Formula  Symmetry  Case  Method  Remark  Result
HfMo2O8  P-3m1  -3.6% biaxial strain in the (0001) plane, other dimensions held  vdW-DF  doubtful: it relaxed to a cell whose proportions differ from the given one's by over 8%  E_strained − E_unstrained 27.27 meV per atom; ⟨σ∥⟩ (tension positive) -7.939 GPa
MgHg2ZnTe4  P3m1  +3.38% shear strain between [11-20] and [0001]  DFT (PBEsol)  -  E_strained − E_unstrained 1.317 meV per atom; shear stress 0.383 GPa
α-Bi2SeO5  Aem2  +1.6% biaxial strain in the (100) plane  PET-OMat-S+D3(BJ) (machine-learned potential)  -  E_strained − E_unstrained 2.764 meV per atom; ⟨σ∥⟩ (tension positive) 1.620 GPa
CdHg4Se3Te2  Imm2  (001) plane strained biaxially by +1.6%, remaining dimensions unchanged  SOGGA  -  E_strained − E_unstrained 4.691 meV per atom; ⟨σ∥⟩ (tension positive) 1.539 GPa
Hf2SnSSe5  P3m1  +2.4% uniaxial strain along [11-20], other dimensions held  PET-OMAD-S+D3(BJ) (machine-learned potential)  -  E_strained − E_unstrained 4.577 meV per atom; uniaxial stress (tension positive) 2.633 GPa
Li2Ta2SeS3  P3m1  +1.5% uniaxial strain along [1-100]  DFT (r2SCAN)  -  E_strained − E_unstrained 2.093 meV per atom; uniaxial stress (tension positive) 2.728 GPa
PRuSe  P21/c  under biaxial strain of +2.25% in the (001) plane  PET-OMat-S (machine-learned potential)  -  E_strained − E_unstrained 19.02 meV per atom; ⟨σ∥⟩ (tension positive) 7.693 GPa
aluminum antimonide  F-43m  uniaxial [110] strain of -1%  DFT (r2SCAN)  -  E_strained − E_unstrained 0.796 meV per atom; uniaxial stress (tension positive) -0.871 GPa
Ag2AsS3  Imm2  -3% biaxial strain in the (100) plane  DFT (LDA)  doubtful  E_strained − E_unstrained 11.28 meV per atom
zircon-type lutetium phosphate  -  uniaxial [001] strain of +3%  PET-OMat-S (machine-learned potential)  -  E_strained − E_unstrained 9.025 meV per atom; uniaxial stress (tension positive) 7.985 GPa
GaIn4P3Sb2  R3m  under biaxial strain of +0.8% in the (11-20) plane  r2SCANh+SOC  -  E_strained − E_unstrained 1.564 meV per atom; ⟨σ∥⟩ (tension positive) 1.073 GPa
Mg2Co3Ga  R-3m  +1% biaxial strain in the (0001) plane  hybrid DFT (HSE06)  doubtful  E_strained − E_unstrained 2.155 meV per atom; ⟨σ∥⟩ (tension positive) 2.192 GPa